Simulation summary

| Compound | System | Method | Remark | Result |
|---|---|---|---|---|
| otherwise H-covered Si(001)-2×1 | band of the symmetric Ge-H stretch of GeH3 bonded to Ge (one mode per cell) at the reacting site after the step Ge2H6(g) → Ge2H5* + H* (at the two atoms of one dimer (bare Ge and bare Ge)), 2.4 nm² cell | r2SCAN+rVV10 | the product may have lower forms | mean length of the stretching bonds 1.528 Å; Cartesian force constant between the bond's two atoms (along the bond) 15.7 eV/Å² |
| Ge(100)-(2×1), with one OH and one H on each dimer, and every OH on the same side of the row | band of the Ge-O stretch of OH bonded to Ge (2 modes per cell) at the reacting site after the step O-H* + HfCl4 → O-HfCl3* + HCl, 1.3 nm² cell | DFT (PBEsol) | the product may have lower forms | mean length of the stretching bonds 1.827 Å |
| α-cristobalite SiO2(101) surface with 4.9 single silanol groups per nm² | band of the Hf-N stretch of N bonded to two C and Hf (mixed with the rock of CH3 bonded to C; one mode per cell) at the reacting site before the step O-Hf(NEtMe)(OH)2* + H2O → O-Hf(OH)3* + HNEtMe (earlier: Hf(NEtMe)4 binds at O-H and loses NEtMe as HNEtMe, then H2O replaces the grafted group's NEtMe with OH, releasing HNEtMe (twice)), 1.6 nm² cell | rev-vdW-DF2 | - | mean length of the stretching bonds 2.016 Å |
| hydroxylated alpha-Al2O3 (0001) carrying 15.3 × 10¹⁴ bridging OH/cm² | band of the O-H stretch of hydrogen-bonded OH bonded to two Al (the lower in wavenumber of 2 such; one mode per cell) at the reacting site before the step O-H* + O-Hf(OH)3* → (O)2Hf(OH)2* + H2O (earlier: HfCl4 binds at O-H and loses Cl as HCl, then H2O replaces the grafted group's Cl with OH, releasing HCl (three times)), 1.4 nm² cell | rev-vdW-DF2 | - | mean length of the stretching bonds 0.984 Å |
| a-InGaZnO4 with 6.9 surface OH sites per nm² | band of the O-H stretch of hydrogen-bonded OH bonded to two Zn (one mode per cell) at the reacting site before the step O-H* + O-WF5* → (O)2WF4* + HF (earlier: WF6 binds at O-H and loses F as HF), 1.2 nm² cell | rev-vdW-DF2 | one small patch, and a learned potential made the glass | mean length of the stretching bonds 0.979 Å |
| bare beta-Si3N4 (0001) | band of the C-C stretch of CH3 bonded to C (mixed with the rock of CH3 bonded to C; the highest in wavenumber of 3 such; 4 modes per cell) at the reacting site after the step Hf(NEtMe)4 → Hf(NEtMe)3* + NEtMe*, 1.5 nm² cell | rev-vdW-DF2 | the product may have lower forms | mean length of the stretching bonds 1.531 Å |